Simulation summary

## Au2InPd7Sn2 [Cm]
r²SCAN results
⟨d⟩ from the In site to its 12 NNs: 2.905 Å